Calculated properties

Task: estimate the G0W0@PBEsol on r2SCAN+rVV10 geometries result for HfBa2O4 (I4/mmm, #139) (remark: not checked against measurements).
Answer: calculated band gap 5.2 eV